BaNdV2O5 (P4/mmm), fixed BaNdMn2O5 cell
functional: r2SCAN
remark: doubtful: the cell isn't fully relaxed
net magnetic moment μ: 0.9 μB/atom

Co2PtPd (P4/mmm)
functional: EAM (force field)
volume: 13 Å3/atom

Sr2PtAuZn12 (I4/mmm)
functional: PBEsol
average DOS within approximately ±0.4 eV of the Fermi level: 0.443 states/eV per atom

Pt2Cu3 (I4/mmm)
functional: SevenNet-0 (machine-learned potential)
volume: 14 Å3/atom

VTaO4 (P2/c)
functional: r2SCAN
ΔHf: -2.9 eV/atom

C4H4GaI3N2 (P-1), ε_biax = -3.6% in the (010) plane, all other strains zero
functional: r²SCAN+D3(BJ)
calculated smallest direct gap: 2.458 eV

Be3Hg3SeTe5 (P3m1)
functional: HSEsol
average electron effective mass: 0.08 mₑ

Sc3Fe2RuSi3 (Amm2), -3.6% biaxial strain in the (001) plane, other dimensions held
functional: PBEsol
net magnetic moment μ: 0.0 μB/atom

Ta2Mo5 (R-3m), -2% (10-10) biaxial strain
functional: r2SCAN
lattice constant a: 4.556 Å
lattice parameter c: 19.04 Å
volumetric mass density: 12.51 g/cm^3
average nearest-neighbor distance ⟨dNN⟩: 2.678 Å
shortest Ta nearest-neighbour distance: 2.726 Å
maximum distance from Ta to its first-shell neighbors: 3.198 Å

FeSn5 (I4/mcm)
functional: PBEsol
volume: 23 Å3/atom

Y2CoPt (P4/mmm)
functional: PBEsol+DMFT
maximum long-time d-shell magnetic moment in the paramagnetic phase: 0.733 Bohr magnetons
maximum short-time (τ = 0) d-shell moment: 1.587 Bohr magnetons
m*/m_band: 2.337

orthorhombic Bi2Se3 (Pnma), +0.75% (001) biaxial strain
functional: GFN1-xTB (tight binding)
remark: doubtful: it relaxed to a cell whose proportions differ from the given one's by over 8%
E_strain: 0.810 meV/atom
direction-averaged in-plane stress σip (positive for tension): 0.683 GPa

Co2AgCu2 (R-3m)
functional: r2SCAN
net magnetic moment μ: 0.7 μB/atom

Ga2B2As3Sb (P3m1), +1% (10-10) biaxial strain
functional: HSE06
volume: 19 Å3/atom

In3Al3Se2Te4 (Cm), +1% (001) biaxial strain
functional: r²SCAN+D3(BJ)
E_strain: 0.977 meV/atom
direction-averaged in-plane stress σip (positive for tension): 0.498 GPa

HfPt6Ag (Amm2)
functional: PBEsol
ΔHf: -0.6 eV/atom

TaPt3Se8 (C2/m), P = 4 GPa
functional: rVV10
volume: 21 Å3/atom

LaCuSTe (R-3m), on the lattice of YCuSTe
functional: r2SCAN
calculated smallest direct gap: 1.224 eV

Mg2TaSe3 (P-3m1)
functional: PBEsol
volume: 19 Å3/atom

IrCo4 (C2/m), -2.4% uniaxial strain along [100]
functional: PBEsol
lattice constant a: 8.121 Å
lattice constant b: 2.557 Å
lattice parameter c: 6.108 Å
volumetric mass density: 12.89 g/cm^3
average nearest-neighbor distance ⟨dNN⟩: 2.436 Å
shortest Co nearest-neighbour distance: 2.424 Å

Sr2AuPd3Ga4 (P-4m2)
functional: r2SCAN
volumetric mass density: 7.917 g/cm^3
average nearest-neighbor distance ⟨dNN⟩: 2.719 Å
lattice constant a: 4.473 Å
lattice parameter c: 10.17 Å
⟨dNN⟩ (Au site, 4-fold coordination): 2.580 Å

Nb2Ir2GaBi (I-42d), fixed Nb2Co2GaBi cell
functional: r²SCAN+rVV10
calculated VBM–CBM gap: 0.6 eV

CaZnCdWO6 (R3)
functional: B3PW91
calculated smallest direct gap: 4.828 eV
median optical transition energy E_med: 9.400 eV

C51H33Cl3O4S4 (P1), P = 2 GPa
functional: r²SCAN+D3(BJ)
remark: doubtful: the cell isn't fully relaxed
lowest optical phonon frequency at Γ (imaginary shown as negative): 45.59 cm⁻¹

In3Al5P6As2 (R3m)
functional: PBEsol
orientationally averaged effective hole mass (harmonic average): 0.269 mₑ

MgLaLuO4 (Aem2), P = 6 GPa
functional: AM05
remark: doubtful
orientationally averaged effective hole mass (harmonic average): 1.775 mₑ

MnFeCo3Ni3 (P4mm), +3.6% biaxial strain in the (001) plane, other dimensions held
functional: LDA
net magnetic moment μ: 1.4 μB/atom

Zr3InN (Pm-3m), ε_[001] = -3%, uniaxial
functional: r2SCAN
volumetric mass density: 7.284 g/cm^3
average nearest-neighbor distance ⟨dNN⟩: 2.424 Å
shortest N nearest-neighbour distance: 2.187 Å
maximum distance from N to its first-shell neighbors: 2.290 Å
average lateral strain: 1.581 %

Nb6FeSb2 (P-62m), fixed Zr6FeSb2 cell
functional: HISS
calculated VBM–CBM gap: 0.0 eV

NiCu6Al7 (P2/m)
functional: PBEsol
B0: 137 GPa

ScSbGa2O6 (R3)
functional: HSE06
remark: doubtful: it includes the strain energy of another functional's geometry
ΔHf: -2.1 eV/atom

MgSnS2 (Pmmm)
functional: rSCAN
remark: doubtful: it includes the strain energy of another functional's geometry
ΔHf: -1.0 eV/atom